Calculations on a surface Ru atom (bonded to 9 Ru, and to 2 C of the adsorbate; level with the adsorbate-free surface's top heavy atom; one of 2 alike) beside intact adsorbed Ru(EtCp)2 on bare Ru(0001) slab (θ = 0.99 nm⁻²) with RPBE ΔSCF on r2SCAN+rVV10 geometries (remark: its lab check passed, but had no case like this; at best metastable, as a reacted form is lower) yield a Ru 3d5/2 core-electron binding energy (CEBE) from E_F on a scale anchored to one measured line of 279.72 eV and a Ru 3d5/2 binding energy shift relative to the substrate peak of -0.28 eV.